First-principles data

Li4OsO6 (010) surface (C2/m, no. 12); r2SCAN+rVV10; semilocal ionisation energy 6.46 eV; semilocal electron affinity 5.18 eV
Hg–O in Ga31In5N36; VASP (PBE+U); barrier to hole capture 0.00180 eV; luminescence energy 2.11 eV; radiative electron capture coefficient 1.90 10⁻¹³ cm³/s
neutral SV center with a back Ge atom in 3C-SiC with 0.52% ¹³C and 1.2% ²⁹Si; our DFT code (PBE, 216 sites) and PyCCE; nuclear memories per centre 0.193; Ramsey time T2* 3.54 µs; Hahn-echo time T2 3.51 ms
CrB-type YbSi (001) surface; r2SCAN+rVV10; work function 3.3 eV
Hf2Pb (P4/nmm, no. 129); r2SCAN+rVV10; largest atomic moment 0.13 μB; magnetisation 0.06 T; size of the spin polarisation at Fermi level 5 %; lead of parallel spins over the best other order 3 meV per magnetic atom
H2N–Si(O)–O–Si(O)–OH dimers at +0.5% strain; DFT-PBE; strain and crowding energy 0.80 eV per dimer; ionisation energy 4.58 eV
Sr2HgBr6 (R-3, no. 148); DFT-HSE06; computed band gap 3.3 eV
Si5O9Br2 (R3m, no. 160); DFT-r2SCAN; magnetic moment 0.0 μB/atom
barium carbonate (R3m, no. 160); DD-r2SCANH with spin-orbit coupling; excess of the least direct gap over the band gap by DD-r2SCANH 0.19 eV
BN: monolayer hexagonal BN with 1 O added, and 2 B and 1 N removed, structure 0bafca; DFT-r2SCAN; energy from the start -1.07 eV
Zn incorporated into Al14Ga22N36; VASP (PBE+U); log10 of the hole capture coefficient -5.12 cm³/s; luminescence energy 2.99 eV; radiative electron capture coefficient 0.553 10⁻¹³ cm³/s
ThP2 (P4/nmm, no. 129); r2SCAN+rVV10; formation energy -1.2 eV/atom